When a single Mo adatom at a B step (with a triangular microfacet) of Rh(111) is calculated with r2SCAN+rVV10 (remark: the adatom is metastable, as it's lower once it enters or rearranges the surface; the slab's magnetism may be an artefact), the energy change for attachment to the step from the lower terrace, relative to the terrace site is -0.933 eV.

When a single Cu adatom at an A step (with a square microfacet), with Ni in every second site of its edge, of Cu(111) is calculated with DFT-PBEsol (remark: the added element's arrangement is assumed), the energy change for attachment to the step from the lower terrace, relative to the terrace site is -0.766 eV.

We ran DFT-PBEsol on Ir/Ir(111), single adatom at a B-type step with alternating Ir and Zn edge atoms (remark: the adatom is metastable, as it's lower once it enters or rearranges the surface; the added element's arrangement is assumed) and found that its energy change for attachment to the step from the lower terrace, relative to the terrace site is -1.046 eV.